DFT results

Compound, Theory, Remark, Barrier to splitting gaseous H2 in r2SCAN [eV], Barrier to splitting adsorbed H2 in r2SCAN [eV], Transition-state energy for splitting H2 in r2SCAN [eV]
C40 titanium disilicide(10-11) surface, r²SCAN, "on (10−11), next to Ti", 0.12, 0.33, 0.12